Calculated properties

1. gas-phase abstraction Ru(C2H5)Cp(CO)2 + O → Ru(CH3CH)Cp(CO)2 + OH: ωB97X-D3(BJ) charge on Ru in the first product from Hirshfeld population analysis 0.33 e, length of the newly formed O–H bond in the second product 0.98 Å, Mayer bond index for the O-H bond formed in the second product 0.99, q_Hirshfeld(O) in product 2 -0.17 e
2. gas-phase abstraction Ru(cod)(CO)3 + H → Ru(cyclo[CH2CH2CHCHCH2CHCHCH])(CO)3 + H2, cod: 1,5-cyclooctadiene: ωB97X-D3(BJ) charge on Ru in the first product from Hirshfeld population analysis 0.29 e, distance between the two newly bonded H atoms in the second product 0.76 Å, Mayer bond order of the new H-H bond in the second product 1.00